## PuBaLiS3 in P21/m, No. 11
r²SCAN+rVV10 shifted to the HSE06 gap results
calculated absorption onset relative to the band gap: 0.32 eV
photon energy at which the direct absorption coefficient reaches 10 μm⁻¹: 3.24 eV
absorption coefficient at 589 nm from direct transitions: 3.4 per μm
ideal solar cell efficiency for a 0.5 μm thick absorber with direct absorption only: 19.3 %

## IrHfBa2O6 in Fm-3m, No. 225
r²SCAN results
Curie point: 225 K
spin-wave stiffness: 587 meV Å²
exchange stiffness A: 1.7 pJ/m

## ScAuAl in Pnma, 197Au Mössbauer spectrum
r²SCAN results
Mössbauer quadrupole splitting of gold: 1.70 mm/s
gold electric field gradient (Vzz): 15.8 ×10²¹ V/m²
η of the EFG at Au: 0.29

## In5Ir2Y in Immm, No. 71
r²SCAN results
iridium electric field gradient (Vzz): 17.5 ×10²¹ V/m²
η of the EFG at Ir: 0.33
magnitude of the Ir quadrupole coupling constant: 345 MHz
maximum iridium nuclear quadrupole resonance (NQR) frequency: 176 MHz

## Ir9FeSc2 in P4/mmm, No. 123
r²SCAN + SOC results
mL(Fe) with spins along the a direction: 0.053 Bohr magnetons

## monoclinic BaCO3 in P21/m, at 300 K
r²SCAN results
90% quantile of the κL-weighted phonon frequency distribution: 117 cm-1

## Al2GaCu3Se6 in C2, No. 5
HSE06 + SOC results
Seebeck coefficient along the most conductive principal axis at 900 K without doping: -715 μV/K
Seebeck coeff. (intrinsic, 2nd most conductive direction, 900 K): -675 μV/K
intrinsic Seebeck coefficient along the least conductive principal axis at 900 K: -727 μV/K

## Al2AuPtTi2 in P-6m2, No. 187
r²SCAN results
platinum electric field gradient (Vzz): 17.0 ×10²¹ V/m²
η of the EFG at Pt: 0.00